First-principles data

compound & symmetry & system & functional & formation energy [eV per atom] \\
\hline
Al$_{36}$CCo$_{12}$ & Cm & spin polarisation off & r²SCAN & -0.30 \\
AcHf4N6 & Cmcm & - & r²SCAN & -1.85 \\
AgBr$_{3}$Hg & Cmc2$_{1}$ & - & r²SCAN+D4 & -0.48 \\
MnMoZr & Cmcm & - & r²SCAN & -0.10 \\
Co$_{3}$Fe$_{5}$ & Im$\bar{3}$m & - & OFR2 & -0.10 \\
Bi$_{2}$CoHf$_{6}$ & P$\bar{6}$2m & - & r²SCAN & -0.27 \\
Br$_{2}$HSc & P6$_{3}$/mmc & - & rev-vdW-DF2 & -1.40 \\
BiOS & I4/mmm & - & r²SCAN+D4 & -0.91 \\